CaNiSi2O6 (C2/c) was studied in DFT (PBE), where its smallest first-neighbour distance of silicon equals 1.608 angstrom and its longest Si bond length in the first coordination shell equals 1.698 angstrom.